Calculated properties

Compound  Space group  Case  Functional  Remark  E_surf [J/m^2]
BaFe2Al9  P6/mmm  (11-20) surface  DFT (r2SCAN)  -  1.3
Pt6AlSn  P4/mmm, #123  (001) facet  DFT (r2SCAN)  -  1.7
Hf2CuAs  P21/m, #11  (10-1) facet  DFT (r2SCAN)  -  1.4
RuAl3  P42/mnm, #136  (112) facet  r²SCAN+rVV10  perhaps lowered by a distortion  2.0
WCr2  I4/mmm, #139  (103) facet  DFT (r2SCAN)  -  3.0
YCu2Ge2  I4/mmm, #139  (103) facet  DFT (r2SCAN)  -  1.1
CsCl-type IrAl  -  (110) facet  DFT (r2SCAN)  -  2.0
Co5SiB2  I4/mcm, #140  (001) facet  DFT (r2SCAN)  -  2.4
monoclinic InNbO4  -  (11-1) facet  DFT (r2SCAN)  -  1.0
LiTi2Ir3  P-3m1, #164  (10-13) facet  DFT (r2SCAN)  -  2.7
ScRuAl  I4mm, #107  (105) facet  DFT (r2SCAN)  -  1.8
Sc4TeS2  Cmcm, #63  (130) facet  r²SCAN+rVV10  -  0.9